formula  symmetry  method  shear modulus μ [GPa]  Young modulus [GPa]
Al1 Fe1 O5 Ti1  Cmc21  r2SCAN+U  86  226